Cu3InTiTe4 (space group P21/m, No. 11), point defect V_Te, 2e site, x = 0.53, y = 0.25, z = 0.53, in the growth limit that most favours the defect; r²SCAN+rVV10 with HSE06 band edges (remark: By its imaginary polar vibration the perfect crystal would distort at 0 K, and these numbers are for the undistorted form); defect formation energy at mid-gap 1.52 eV